First-principles data

Task: estimate the rev-vdW-DF2 with HSE06 band edges result for manganese at the carbon position in 4H-silicon carbide (at the 2a Wyckoff position, CN = 4 (Si), d_avg = 1.89 Å, Δμ_i = 0 for all exchanged species, referenced to the pure elements) (remark: not checked against measurements).
Answer: formation energy with the Fermi level at midgap 5.27 eV and most stable charge state with the Fermi level at midgap 1 e

Q: What does r2SCAN+rVV10 with HSE06 band edges give for P$_{\mathrm{Se}}$ in GeAsSe (Pnna) (Δμ$_{i}$ = 0 for all elements, relative to the elemental phases) (remark: not checked against measurements)?
A: The formation energy with the Fermi level at midgap is 1.53 eV and the most stable charge state with the Fermi level at midgap is -1 e.

Q: What does rev-vdW-DF2 with HSE06 band edges give for W on In's site in InAl7N8 (Cm) (an ordered alloy, with the pure elements as reservoirs) (remark: not checked against measurements)?
A: The formation energy with the Fermi level at midgap is 0.97 eV and the most stable charge state with the Fermi level at midgap is 2 e.

Q: What does r2SCAN+rVV10 with HSE06 band edges give for P$_{\mathrm{Te}}$ in ZnTe (zinc telluride) (Δμ$_{i}$ = 0 for all elements, relative to the elemental phases) (remark: not checked against measurements)?
A: The formation energy with the Fermi level at midgap is 0.45 eV and the most stable charge state with the Fermi level at midgap is -1 e.